Calculated properties

Crystal & Case & Functional & Remark & Result \\
\hline
a-SiO$_2$ with a surface OH coverage of 4.1 per nm² & reaction OH* + BuPO3H2 → O2P(OH)Bu* + H2O (BuPO3H2 = butylphosphonic acid), at a gas pressure of 10 Pa, in a 1.45 nm² simulation cell & transition-state theory on rev-vdW-DF2//r²SCAN+rVV10 & this method missed its lab check on sticking probabilities; one patch of a glass that a learned potential made; the slab has a lower form & lg(r$_{net}$ / s⁻¹) per site, competing pathways excluded, T = 150 °C 0.1; lg(r$_{net}$ / s⁻¹) per site, competing pathways excluded, T = 250 °C -0.1; lg(r$_{net}$ / s⁻¹) per site, competing pathways excluded, T = 350 °C -0.8; lg(r$_{net}$ / s⁻¹) per site, competing pathways excluded, T = 450 °C -1.3 \\
a-Si$_3$N$_4$ surface bearing 4.3 NH$_2$ groups and 4.3 NH groups per nm² & reaction N-H* + Hf(NMe2)4 → N-Hf(NMe2)3* + HNMe2 (Hf(NMe2)4 = tetrakis(dimethylamido)hafnium) at a full inhibitor layer of trichloro(propyl)silane (bound by Si(nPr)Cl3 + H* → SiC3H7Cl2* + HCl; 2.6 per nm²), less one molecule per cell,, at a gas pressure of 10 Pa, in a 1.16 nm² simulation cell & transition-state theory on rev-vdW-DF2//r²SCAN+rVV10 & not checked against measurements; its edge-sharing tetrahedra may be unusually reactive; one patch of a glass that a learned potential made; the slab has a lower form; with estimated vibrations & lg(r$_{net}$ / s⁻¹) per site, competing pathways excluded, T = 150 °C -17.0; lg(r$_{net}$ / s⁻¹) per site, competing pathways excluded, T = 250 °C -15.0; lg(r$_{net}$ / s⁻¹) per site, competing pathways excluded, T = 350 °C -13.7 \\
a-HfO$_2$ with a surface OH coverage of 6.7 per nm² & reaction [C11H19O2]* + HfCl4 → Cl* + [C11H19O2]HfCl3* at a full inhibitor layer of 2,2,6,6-tetramethyl-3,5-heptanedione (enol) (bound by Hthd + OH* → C11H19O2* + H2O; 1.7 per nm²), at a gas pressure of 10 Pa, in a 1.19 nm² simulation cell & transition-state theory on ωB97M-V//r²SCAN+rVV10 & not checked against measurements; an unconfirmed saddle; in the adsorbed product the ligand only bridges to the surface; one patch of a glass that a learned potential made; the product can fall back, so it assumes a further step that takes 1 s; with estimated vibrations & lg(r$_{net}$ / s⁻¹) per site, competing pathways excluded, T = 150 °C 2.9; lg(r$_{net}$ / s⁻¹) per site, competing pathways excluded, T = 250 °C -0.2; lg(r$_{net}$ / s⁻¹) per site, competing pathways excluded, T = 350 °C -2.3 \\
bare Cu(111) & reaction BuCN → C5H8N* + H* (by C-H scission; BuCN = pentanenitrile), 0.88 nm² cell, gas at 10 Pa & transition-state theory on r²SCAN+rVV10 & this method missed its lab check on sticking probabilities; assumes that the H is carried off & lg(r$_{net}$ / s⁻¹) per site, competing pathways excluded, T = 150 °C -1.4; lg(r$_{net}$ / s⁻¹) per site, competing pathways excluded, T = 250 °C -1.1; lg(r$_{net}$ / s⁻¹) per site, competing pathways excluded, T = 350 °C -0.8; lg(r$_{net}$ / s⁻¹) per site, competing pathways excluded, T = 450 °C -0.6 \\
bare Ru(0001) surface & reaction SiH2(NEt2)2 → SiH(NEt2)2* + H* (SiH2(NEt2)2 = bis(diethylamino)silane), at a gas pressure of 10 Pa, in a 1.57 nm² simulation cell & transition-state theory on rev-vdW-DF2//r²SCAN+rVV10 & this method missed its lab check on sticking probabilities; an upper limit; no saddle was found & lg(r$_{net}$ / s⁻¹) per site, competing pathways excluded, T = 150 °C 4.3; lg(r$_{net}$ / s⁻¹) per site, competing pathways excluded, T = 250 °C 4.2; lg(r$_{net}$ / s⁻¹) per site, competing pathways excluded, T = 350 °C 4.2; lg(r$_{net}$ / s⁻¹) per site, competing pathways excluded, T = 450 °C 4.2 \\
bare W(110) & reaction hexyne → C6H9* + H* (by C-H scission; hexyne = 3-hexyne), 1.13 nm² cell, gas at 10 Pa & transition-state theory on r²SCAN+rVV10 & this method missed its lab check on sticking probabilities; assumes that the H is carried off & lg(r$_{net}$ / s⁻¹) per site, competing pathways excluded, T = 150 °C 4.5; lg(r$_{net}$ / s⁻¹) per site, competing pathways excluded, T = 250 °C 4.4; lg(r$_{net}$ / s⁻¹) per site, competing pathways excluded, T = 350 °C 4.4; lg(r$_{net}$ / s⁻¹) per site, competing pathways excluded, T = 450 °C 4.3 \\
amorphous Al2O3 with 7.2 OH per nm² & reaction Mo(CO)6 → Mo(CO)5* + CO at a full inhibitor layer of (dimethylamino)trimethylsilane (bound by SiMe3(NMe2) + H* → SiC3H9* + C2H7N; 2.7 per nm²), 1.11 nm² cell, gas at 10 Pa & transition-state theory on r²SCAN+rVV10 & not checked against measurements; from a constrained structure, not a true saddle; one patch of a glass that a learned potential made; the separated products may be too high; the slab has a lower form; with estimated vibrations & lg(r$_{net}$ / s⁻¹) per site, competing pathways excluded, T = 150 °C -18.9; lg(r$_{net}$ / s⁻¹) per site, competing pathways excluded, T = 250 °C -15.4; lg(r$_{net}$ / s⁻¹) per site, competing pathways excluded, T = 350 °C -12.9 \\